{"formula": "ZnMe2 adsorbed on α-cristobalite SiO2(101) with 4.9 single silanols per nm²", "case": "coverage 0.61 per nm², intact", "xc": "HSE06-D3//r²SCAN+rVV10", "remark": "the same calculation in r2SCAN+rVV10 missed its lab check", "adsorption energy (negative if bound) [eV]": -0.55}
{"formula": "amorphous InGaZnO4 of low density (4.75 g/cm³)", "case": "O atom (neighbours Ga at 1.86 Å (which has 4 O), Zn at 1.91 Å (3 O), Ga at 2.05 Å (5 O); 2.7 Å from the defect) at interstitial H (charge 0; as H on metal; nearest metals Zn at 1.6 Å, Ga at 3.5 Å, Ga at 4.1 Å, Ga at 4.2 Å and In at 4.4 Å)", "xc": "r²SCAN", "remark": "a learned potential made the glass; this form is never the stable one in HSE06", "isotropic ¹⁷O hyperfine coupling [MHz]": -49.0, "principal ¹⁷O hyperfine value (smallest in size) [MHz]": -22.0, "principal ¹⁷O hyperfine value (middle in size) [MHz]": -22.0, "principal ¹⁷O hyperfine value (largest in size) [MHz]": -101}